First-principles data

Crystal; Space group; System; Theory; Remark; Substitution energy E_sub [eV]
tetragonal UCoGa5; P4/mmm, tetragonal; Ir-for-Co substitution (Ir_Co), 1 out of 4; TM; doubtful: it includes the strain energy of another functional's geometry; -0.6